compound & symmetry & system & theory & computed E$_{g}$^dir [eV] \\
\hline
ordered HfSn$_{0.5}$Ge$_{0.5}$O$_{4}$ & I-4m2, #119 & [110]–[001] shear strain: +2.25% & DFT (PBEsol) & 3.171 \\